r²SCAN+rVV10 predicts that the reaction BCl3 → BCl2* + Cl* (dissociative adsorption) on Mo(110) clean surface (surface cell area 1.12 nm²) has a TS bond length of the B–Cl bond that is cleaved of 2.14 Å and a lower bound on the imaginary frequency of the transition state of 218 cm-1.